Computed values

At the r2SCAN meta-GGA level, an additional O atom in a-Ta₄N (lowest-energy site, averaged over cells) (remark: a most stable site has a host atom moved to another place, and a lower one may have been missed; a learned potential made the glass) shows a distance from O to the nearest host atom of 2.08 Å and a coordination number of O of 4.7. At the r2SCAN meta-GGA level, an additional O atom in a-MoN (lowest-energy site, averaged over cells) (remark: a most stable site has a host atom moved to another place, and a lower one may have been missed; a learned potential made the glass) shows a distance from O to the nearest host atom of 2.04 Å and a coordination number of O of 4.